Calculated properties

Q: What does HSE06 hybrid DFT give for Sn2Pd5 in C2/c?
A: The density of states within about 0.4 eV of the Fermi energy is 0.277 states/eV per atom.